First-principles data

Formula  Space group  Case  Theory  Result
trigonal KGeO₆I  P312, trigonal  -  r2SCAN  mean electron mass 0.63 m_e
hexagonal CuZnAs  P6₃mc, hexagonal  +2.4% equibiaxial strain in (112̄0)  r2SCAN  lowest optical phonon at the zone centre (negative if imaginary) 38.38 cm⁻¹